Mg2Cd3HgTe6 (#156) by DFT (r2SCAN) -> lattice parameter along the a axis 4.622 Å, c 22.56 Å
BaFeSi3 (#107) by DFT (PBEsol) -> average volume per atom 17.8 Å³/atom
Pd5In6 (#12), neutral V_In defect (12-fold site), calculated in a cell of 33 atoms by DFT (PBEsol) -> electronic DOS in a window of about ±0.4 eV centered on the Fermi energy 0.379 states/eV per atom
Ti4N3 (I4/mmm) by HISS -> computed Eg 0.00 eV
Mn3Cu4Ge2 (P-62m) by DFT (r2SCAN) -> electronic DOS in a window of about ±0.2 eV centered on the Fermi energy 0.270 states/eV per atom, spin polarisation in the vicinity of the Fermi level -8.01 %, maximum site-projected spin moment 3.716 Bohr magnetons
MgZrPtAg (#216), (110) slab, t_film = 9.3 Å by DFT (LDA) (remark: doubtful: it includes the strain energy of another functional's geometry) -> E_surf 1.73 J/m^2
SrCa4Mg, film, in (110) orientation,, thickness t ≈ 8 Å (ordered-cell indices), Cd substitution at the outermost Ca sites by DFT (PBEsol) -> ⟨dNN⟩ 3.214 Å, geometric thickness (center to center of the outermost atoms) 5.681 Å, substituent–host NN distance in the slab 2.920 Å
SrMg2PtGe (#107), (100) slab, t_film = 8.8 Å by DFT (r2SCAN) -> ⟨dNN⟩ 2.687 Å, separation of the film's two opposite outermost atomic planes 6.674 Å, shortest interatomic contact 2.409 Å
Hf2CSn (R-3m), Y substituting for Hf, 1 in 14 by DFT (PBEsol) -> substitution energy 0.14 eV
TiNb2Zn6 (#191) by PET-OMat-S (machine-learned potential) (remark: without LO-TO splitting) -> maximum zone-center phonon frequency (no LO-TO splitting) 257 cm^-1
MnRh2Al3 (#123) by PET-OMat-S (machine-learned potential) -> bulk modulus K 151 GPa
Ca2VIr3 (#194), Mo_V defect, substituted fraction x = 1/6 by DFT (LDA) (remark: doubtful: it includes the strain energy of another functional's geometry) -> substitution energy 0.49 eV
Ta2V3Co (R-3m), Ti substituting for V, 1 in 12 by hybrid DFT (HSE06) -> electronic DOS in a window of about ±0.4 eV centered on the Fermi energy 0.724 states/eV per atom
ordered Ba0.5Ca0.5Sc4Ga5 (#139) by DFT (PBEsol) -> formation enthalpy -0.56 eV/atom
IrCo2Pt (#166) by DFT (r2SCAN) -> average volume per atom 13.1 Å³/atom
La2Pd3InSn4 (#115) by r2SCAN+SOC -> electronic DOS in a window of about ±0.4 eV centered on the Fermi energy 0.375 states/eV per atom